compound  symmetry  system  method  remark  substitutional energy [eV]
ZrNiGa  P-62m  Hf substituting for Zr, 1 in 9  DFT (PBEsol)  -  0.07
AgCu6  I4/mmm  Zn substituting for Ag, 1 in 5  DFT (PBEsol)  -  -0.62
AlCu4Sc  F-43m, no. 216  gallium at the aluminum position, 1/4 substitution  DFT (r2SCAN)  -  0.15
B2GeMnO6  R-3, no. 148  cadmium at the boron position, 1/8 substitution  r²SCAN+rVV10  -  6.50
Mg3La4Ge  P4/mmm  Cd substituting for Mg (14-fold site), 1 in 12  DFT (PBEsol)  -  -0.44
AgZn2MnS4  I-42m  In substituting for Zn, 1 in 8  hybrid DFT (HSE06)  -  -0.77
FeSi-type ruthenium monosilicide  -  sulfur at the ruthenium position, 1/16 substitution  DFT-LDA  doubtful: it includes the strain energy of another functional's geometry  2.89
MgNi2P2  I4/mmm, no. 139  cobalt at the nickel position, 1/10 substitution  DFT-LDA  doubtful: it includes the strain energy of another functional's geometry  -0.14
F5O3V4  Imm2, no. 44  zirconium at the vanadium position (next to 3 F and 3 O), 1/12 substitution  hybrid DFT (HSE06)  -  -1.71
BaCa3Pd  I4mm, no. 107  nickel at the palladium position, 1/5 substitution  DFT (PBEsol)  -  1.28
tantalum digermanide  P3212, no. 153  nickel at the germanium position, 1/18 substitution  DFT (PBEsol)  -  0.19
Ni6V7  R-3m, no. 166  iron at the vanadium position (6-fold site), 1/28 substitution  DFT (PBEsol)  -  0.11
Co7Ga  Fm-3m  Pb substituting for Ga, 1 in 4  DFT-LDA  doubtful: it includes the strain energy of another functional's geometry  2.76
CaPd4Al6  P-6m2  Pt substituting for Pd (9-fold site), 1 in 12  BLYP  doubtful: it includes the strain energy of another functional's geometry  -0.87
SrYF5  C2/c  Cd substituting for Y, 1 in 4  r²SCAN+rVV10  doubtful: it includes the strain energy of another functional's geometry  11.31
Pd6SiSb2  P31m  As substituting for Sb, 1 in 12  hybrid DFT (HSE06)  -  0.28